PBE gives a N substitutional on O (site 8 of 10) in Ta3NbO10 [Pm] (with 10% nitrogen) a lattice constant a of 3.912 Å, a lattice constant b of 3.859 Å, a lattice constant c of 13.26 Å, a mean distance from the doped site to its 2 nearest neighbours of 1.945 Å and a change in volume per atom of 0.735 %.

PBE gives an O substitutional on N (site 1 of 3) in Zr6CN3 [R3] (sublattice concentration 1/9) a lattice constant a of 5.684 Å, a lattice constant c of 15.83 Å, a mean distance from the doped site to its 6 nearest neighbours of 2.327 Å and a change in volume per atom of -0.001 %.

TPSS predicts that Hf2Nb2C2PN [I4/mmm] has a density of states within about 0.4 eV of the Fermi level of 0.405 states/eV per atom.

LDA predicts that the (110) facet of chalcopyrite copper gallium selenide (slab thickness = 7.8 Å) has a calculated band gap of 1.1 eV. As measured, bulk CuGaSe2 (chalcopyrite, I-42d) has a band gap of 1.68 eV.

HSE06@PBE gives a neutral Te vacancy defect (site 5 of 9) in a sheet of Bi5SbTe9 (30-site supercell) an electron affinity of 4.2 eV.

PBE predicts that a Zn substitutional on Sc in ScGaO3 [R-3] (sublattice concentration 1/8) has a net spin moment of the cell of 0.999 μB and a largest spin moment on one atom of 0.083 μB.

PBE gives the (010) surface of PtCuAl [Ima2] (9.8 Å film) a work function of 4.6 eV.

HSE06@PBE gives ZnGaAlO4 [Imma] a calculated band gap of 5.0 eV.